monoclinic CaIn2I4 (calcium indium iodide) (No. 12) by r2SCAN+rVV10 -> atomic volume 39 A^3/atom